Computed values

formula & symmetry & case & theory & remark & E − E(Cm order, 50% unlike pairs) [meV atom⁻¹] \\
\hline
MgCdZnO3 & P1 & P1 order with 53% unlike pairs & SevenNet-l3i5 (machine-learned potential) & - & -2.857 \\
AlGa2As3 & Cm & - & PBEsol & - & -0.812 \\
In3P2As & Cm & Cm order with 44% unlike pairs & PBEsol+D3 & - & 1.850 \\
ordered WS1.25Se0.75 & Cm & Cm atomic arrangement with 35% mixed pairs & r2SCAN+D3(BJ) & - & 6.103 \\
Al2InSb3 & Cm & Cm atomic arrangement with 44% mixed pairs & rSCAN & doubtful: it includes the strain energy of another functional's geometry & 4.753 \\
Zn2MgO3 & Cm & Cm atomic arrangement with 39% mixed pairs & PBEsol & - & 1.421 \\